Simulation summary

monoclinic InGa2P2Sb (Cm, monoclinic) was studied in SCAN+rVV10 (remark: doubtful: it includes the strain energy of another functional's geometry), where its formation enthalpy equals -0.3 eV per atom. Silicon substituting for phosphorus (Si_P) in tetragonal KMoPO5Cl (P4/nmm, tetragonal) (1 out of 4) was studied in HISS (remark: doubtful: the result may have an error that comes from the set-up or the analysis), where its largest local spin magnetic moment μ_spin equals 0.399 μ_B. Within HSE06, HfTi5Nb2N8 (I4/mmm) is found to have a bulk modulus K of 314 GPa. Yttrium substituting for niobium (Y_Nb) in ζ-Nb2O5 (1 out of 8) was studied in LDA (remark: doubtful: it includes the strain energy of another functional's geometry), where its energy of substitution equals 3.4 eV.